First-principles data

## gas-phase dissociative ionization e⁻ + Sn(CH2Ph)Cl3 → SnCl3⁺ + CH2Ph + 2 e⁻
ωB97M-V//ωB97X-D3(BJ) results
remark: not checked against measurements
thermodynamic threshold energy at 0 K: 11.09 eV

## the gas-phase dissociative electron attachment e⁻ + GaFBr2 → GaFBr⁻ + Br
r2SCAN-D4//ωB97X-D3(BJ) results
remark: not checked against measurements
thermodynamic threshold energy at 0 K: 0.59 eV